Formula	Symmetry	System	Functional	Remark	Surface energy per unit area [J/m2]
IrNiGe2(010) surface	P21/m	7.2 Å slab	PBEsol	-	1.82
InScO3(11-20) surface	P3m1	8.4 Å slab	MACE-MPA-0+D3(BJ) (machine-learned potential)	-	1.54
akimotoite (MgSiO3)	-	(10-11) surface plane, 8.0 Å slab	PBE+D3	doubtful: it includes the strain energy of another functional's geometry	1.98
rock-salt TiN(001) surface	Fm-3m	10.5 Å slab	PBEsol	-	1.49
Ta2W(100) surface	Fmmm	8.1 Å slab	EAM (force field)	-	2.53
ordered Zr0.5Ti0.5O2(100) surface	Pmma	5.8 Å slab	LDA+U	doubtful: it includes the strain energy of another functional's geometry	1.17
ordered Mg0.5Zn0.5O(010) surface	C2/m	7.5 Å slab	vdW-DF-cx	doubtful: it includes the strain energy of another functional's geometry	2.35
Ba5P4(001) surface	Pnma	8.4 Å slab	CHGNet 0.3.0+D3(BJ) (machine-learned potential)	doubtful	0.27